tetragonal HgBeSe2 (space group I-42d); r²SCAN + SOC; ΔSO 0.35 eV; valence-band spin splitting 16 meV; k-linear spin-splitting coefficient of the valence band 0.33 eV Å; conduction band spin-splitting energy 0.00 meV